compound & case & functional & remark & result \\
\hline
amorphous InGaZnO4 of low density (4.75 g/cm³) & In atom (bonded to 5 O; to 4 O without the defect; 3.20 Å from the defect) at interstitial H (charge -1; as a hydroxyl; nearest metals Zn at 2.6 Å, In at 2.7 Å, Ga at 2.7 Å, Zn at 2.8 Å and Ga at 2.9 Å) & LAK on r²SCAN geometries & such values missed their lab check, which had only other elements; a learned potential made the glass; metals trap two of the electrons, and in HSE06 such forms are almost never as stable as charge +1; includes a lasting rearrangement of the glass & ¹¹⁵In NMR quadrupolar coupling parameter C_Q -148 MHz \\
amorphous oxide with a metal composition of In:Ga:Zn = 5:1:3 & In atom (bonded to 5 O at 2.00 to 2.25 Å), defect-free, quenched sample 2 & LAK on r²SCAN geometries & such values missed their lab check, which had only other elements; a learned potential made the glass & ¹¹⁵In NMR quadrupolar coupling parameter C_Q -177 MHz \\
amorphous oxide with a metal composition of In:Ga:Zn = 5:1:6 & In atom (bonded to 5 O; 3.61 Å from the defect) at an O vacancy holding one H (charge +1; as H on metal; the missing O was bonded to 1 In and 3 Zn; nearest metals Zn at 1.8 Å, In at 2.1 Å, Zn at 2.4 Å, Zn at 2.4 Å and In at 3.6 Å) & HSE06 on r²SCAN geometries & such values missed their lab check, which had only other elements; a learned potential made the glass & ¹¹⁵In NMR quadrupolar coupling parameter C_Q -93 MHz \\
amorphous oxide with a metal composition of In:Ga:Zn = 2:1:1 & In atom (bonded to 6 O; 3.48 Å from the defect) at interstitial H (charge -1; as H on metal; nearest metals Zn at 1.7 Å, In at 2.0 Å, Ga at 2.7 Å, In at 3.2 Å and In at 3.3 Å) & LAK on r²SCAN geometries & such values missed their lab check, which had only other elements; a learned potential made the glass; usually not the lowest form at this charge & ¹¹⁵In NMR quadrupolar coupling parameter C_Q 99 MHz \\
amorphous oxide with a metal composition of In:Ga:Zn = 10:1:1 & In atom (bonded to 6 O at 2.12 to 2.21 Å), defect-free, quenched sample 3 & HSE06 on r²SCAN geometries & such values missed their lab check, which had only other elements; a learned potential made the glass & ¹¹⁵In NMR quadrupolar coupling parameter C_Q 73 MHz \\
amorphous-phase In$_2$O$_3$ & In atom (neighbours O at 2.12, 2.15, 2.17, 2.17, 2.18 and 2.20 Å; nearest metal In at 3.15 Å; 2.85 Å from the defect) at interstitial H (charge +1; as a hydroxyl; nearest metals In at 2.5 Å, In at 2.6 Å, In at 2.7 Å, In at 2.7 Å and In at 2.7 Å) & HSE06 on r²SCAN geometries & such values missed their lab check, which had only other elements; a learned potential made the glass & ¹¹⁵In NMR quadrupolar coupling parameter C_Q -110 MHz; quadrupole asymmetry parameter η 0.44 \\
a-In-Zn-O (cation ratio In:Zn = 1:2) & In atom (bonded to 6 O; 3.49 Å from the defect) at an O vacancy (charge 0; the missing O was bonded to 2 In and 2 Zn; nearest metals In at 1.5 Å, Zn at 1.9 Å, In at 2.6 Å, Zn at 3.0 Å and Zn at 3.0 Å) & HSE06 on r²SCAN geometries & such values missed their lab check, which had only other elements; a learned potential made the glass; the sign means little, as η is near 1 & ¹¹⁵In NMR quadrupolar coupling parameter C_Q 124 MHz \\
a-In-Ga-O (cation ratio In:Ga = 2:1) & In atom (neighbours O at 2.15, 2.21, 2.24, 2.34, 2.35 and 2.57 Å; H at 1.81 Å; nearest metal In at 2.89 Å; 1.81 Å from the defect) at interstitial H (charge -1; as H on metal; nearest metals In at 1.8 Å, In at 2.2 Å, In at 2.5 Å, In at 3.0 Å and In at 3.2 Å) & LAK on r²SCAN geometries & such values missed their lab check, which had only other elements; a learned potential made the glass; usually not the lowest form at this charge; includes a lasting rearrangement of the glass & ¹¹⁵In NMR quadrupolar coupling parameter C_Q -256 MHz; quadrupole asymmetry parameter η 0.74 \\